Computed values

## orthorhombic Ga₂NbO₅ [Pca2₁]
r²SCAN results
enthalpy of formation: -2.33 eV per atom

## tetragonal Ti₄MoNi₃ [P4/mmm]
r²SCAN results
enthalpy of formation: -0.32 eV per atom

## Li2RuNbO6 [R3]
r²SCAN results
enthalpy of formation: -2.11 eV per atom

## LuZrO3F [Pc]
r²SCAN results
enthalpy of formation: -3.88 eV per atom

## CuSn2Bi3 [P4/mmm]
r2SCAN+rVV10 results
enthalpy of formation: 0.26 eV per atom

## hexagonal Hf(CO₃)₂ [P6₃/mmc]
r2SCAN+rVV10 results
enthalpy of formation: -2.06 eV per atom

## hexagonal Sc₃Sn [P6₃/mmc]
r²SCAN results
enthalpy of formation: -0.51 eV per atom

## ScAs3Se6 [C2/c]
r²SCAN results
enthalpy of formation: -0.59 eV per atom

## tetragonal InThMo₂N₅ [P4/mmm]
r²SCAN results
enthalpy of formation: -0.59 eV per atom

## MnFeHfN3 [P21/m]
r²SCAN results
enthalpy of formation: -0.89 eV per atom

## monoclinic Zn₂Au₂O₃ [C2/m]
r²SCAN results
enthalpy of formation: -0.93 eV per atom

## orthorhombic Ta₃CoB₄ [Pmmn]
r²SCAN results
enthalpy of formation: -0.71 eV per atom

## rhombohedral BaSnRuO₅ [R3̄m]
r²SCAN results
enthalpy of formation: -1.93 eV per atom

## trigonal Co₂In₂Si₃ [P3̄m1]
r²SCAN results
enthalpy of formation: -0.25 eV per atom

## triclinic (CH₃Cl)₂(Cl₂) [P1̄]
rev-vdW-DF2 results
enthalpy of formation: -0.26 eV per atom

## NiAl5O6(OH)6 [Pmn21]
r2SCAN+U results
enthalpy of formation: -2.30 eV per atom

## cubic V₄Ni₂C [Fd3̄m]
r²SCAN results
enthalpy of formation: -0.38 eV per atom

## orthorhombic Li₂GeS₃ [Cmc2₁]
r²SCAN results
enthalpy of formation: -1.03 eV per atom

## rhombohedral CoFe₂In₃AlO₁₀ [R3m]
r2SCAN+U results
enthalpy of formation: -1.99 eV per atom

## rhombohedral Mg₂Ti(CN₂)N₂ [R3̄m]
r2SCAN+rVV10 results
enthalpy of formation: -1.06 eV per atom

## orthorhombic ThC [Cmcm]
r²SCAN results
enthalpy of formation: -0.22 eV per atom
experiment: ThC (Fm-3m): formation enthalpy -29.6 kcal/mol (298.15 K, combustion calorimetry)

## monoclinic Fe₂WO₆ [Cc]
r2SCAN+U results
enthalpy of formation: -1.87 eV per atom

## monoclinic ZrTiGe₂N₅ [P2/c]
r²SCAN results
enthalpy of formation: -0.91 eV per atom

## monoclinic Ag₂SiO₃(O₂) [P2₁]
r²SCAN results
enthalpy of formation: -1.16 eV per atom

## orthorhombic Cu₅AlO₃S [Pca2₁]
r2SCAN+rVV10 results
enthalpy of formation: -1.08 eV per atom

## orthorhombic V₃Sb₂ [Pna2₁]
r2SCAN+rVV10 results
enthalpy of formation: -0.24 eV per atom

## tetragonal Co₂Pd₃Zn₄ [I4/mmm]
r²SCAN results
enthalpy of formation: -0.38 eV per atom

## trigonal NiC [P3̄m1]
r2SCAN+rVV10 results
enthalpy of formation: 0.03 eV per atom

## cubic SnS [P2₁3]
r2SCAN+rVV10 results
enthalpy of formation: -0.47 eV per atom
experiment: SnS (Pnma): formation enthalpy -100 kJ/mol (298 K)

## trigonal Cr₂GeTe₃ [P3̄]
r2SCAN+rVV10 results
enthalpy of formation: -0.34 eV per atom

## tetragonal Ga₄Si [I4̄]
r²SCAN results
enthalpy of formation: 0.28 eV per atom

## tetragonal SrNiC [P4₂/mmc]
r²SCAN results
enthalpy of formation: 0.07 eV per atom